Computed values

F at the Σ3 (111) symmetric tilt boundary about [1-10] in bcc Mo, interstitial solute, areal density 5.82 nm⁻²; LAK + Landauer transport (remark: the same calculation in r2SCAN missed its lab check on pure metals' clean boundaries; may not be converged); segregation-induced change in GB specific resistance 0.228 fΩ m²; resistance–area product (RA) 1.03 fΩ m²; average electron reflection coefficient 54.6 %; areal Landauer conductance 0.5277 ×10¹⁵ S/m²
N impurity at the hcp Ru (10-13)[1-210] symmetric tilt GB, interstitial solute, areal density 1.5 nm⁻²; r2SCAN + Landauer transport (remark: this method missed its lab check on pure metals' clean boundaries; may not be converged); segregation-induced change in GB specific resistance 0.041 fΩ m²; resistance–area product (RA) 0.360 fΩ m²; average electron reflection coefficient 38.8 %; areal Landauer conductance 1.079 ×10¹⁵ S/m²
N at the Σ3 (112)[1-10] symmetric tilt grain boundary in fcc Cu, interstitial, 6.39 solute atoms per nm²; r2SCAN + Landauer transport (remark: this method missed its lab check on pure metals' clean boundaries; the solute changed the boundary's structure; may not be converged); segregation-induced change in GB specific resistance 0.709 fΩ m²; resistance–area product (RA) 0.814 fΩ m²; average electron reflection coefficient 47.9 %; areal Landauer conductance 0.5882 ×10¹⁵ S/m²
S substituting for Al at the Σ3 (111)[1-10] symmetric tilt grain boundary in CsCl-type RuAl, solute coverage 6.49 atoms/nm²; LAK + Landauer transport (remark: the same calculation in r2SCAN missed its lab check on pure metals' clean boundaries; may not be converged); segregation-induced change in GB specific resistance 0.44 fΩ m²; resistance–area product (RA) 1.96 fΩ m²; average electron reflection coefficient 73.2 %; areal Landauer conductance 0.3724 ×10¹⁵ S/m²
F at the asymmetric 52.2° grain boundary (3 -4 0)/(2 -11 10) (Σ75) in CsCl-type NiAl, lowest arrangement found, 3.25 solute atoms per nm²; LAK + Landauer transport (remark: the same calculation in r2SCAN missed its lab check on pure metals' clean boundaries; the solute changed the boundary's structure; a lower structure may exist; may not be converged); segregation-induced change in GB specific resistance 0.235 fΩ m²; resistance–area product (RA) 1.01 fΩ m²; mean reflection coefficient for electrons arriving from the (3 -4 0) grain 50.8 %; mean reflection coefficient for electrons arriving from the (2 -11 10) grain 51.3 %; areal Landauer conductance 0.5039 ×10¹⁵ S/m²
Zn at the Σ11 (113)[1-10] STGB in fcc Rh, replacing Rh, 8.35 solute atoms per nm²; PBEsol + Landauer transport (remark: the same calculation in r2SCAN missed its lab check on pure metals' clean boundaries; may not be converged); segregation-induced change in GB specific resistance 0.344 fΩ m²; resistance–area product (RA) 0.546 fΩ m²; average electron reflection coefficient 56.1 %; areal Landauer conductance 1.028 ×10¹⁵ S/m²